Formula  Space group  System  Theory  Remark  Result
orthorhombic NbO₄Ru  Cmmm  +1.6% strain applied along the [100] axis  PBE  -  first-shell O bond distance (max.) 2.043 angstrom; mean strain normal to the load axis -0.329 %
tetragonal H₄Li₂Ni  I4/mmm  using the Li₂PdH₄ cell parameters  HSE06  -  calculated lowest direct bandgap 2.448 eV
monoclinic SiSn  Cm  -  PBEsol  doubtful  DOS within ~0.2 eV of E_F 0.076 states/eV per atom
GeI2  -  sheet  PBE  -  average electron effective mass 0.24 m_0